formula & symmetry & theory & remark & energy of mixing ΔE_mix (reference states: GeSc2Te4 and SnSc2Te4, both in space group I-4m2) [meV per atom] \\
\hline
SnGeSc4Te8 & C222 & HSE06 & doubtful: it includes the strain energy of another functional's geometry & -1.281 \\